First-principles data

At the r2SCAN+rVV10 level, HCl-adsorbed Cu2O(111) (surface density 9.7 HCl nm⁻², no preadsorbed species) (1.24 nm² cell) (remark: a rebuilt layer, which a real surface needn't reach; from a provisional projection) shows a mean ICOHP of the intact back bonds to Cu before the modification (surface O bonded to 1 H of the added atoms) of -2.93 eV and a mean ICOHP of the intact back bonds to Cu after the modification (surface O bonded to 1 H of the added atoms) of -2.52 eV.

At the r2SCAN+rVV10 level, initially bare Cu(111), after adsorbing 18.2 Br per nm² (0.66 nm² cell) (remark: a lower structure may exist; a rebuilt layer, which a real surface needn't reach; from a provisional projection) shows a mean ICOHP of the intact back bonds to Cu before the modification (surface Cu bonded to 2 Br of the added atoms) of -0.83 eV and a mean ICOHP of the intact back bonds to Cu after the modification (surface Cu bonded to 2 Br of the added atoms) of -0.81 eV.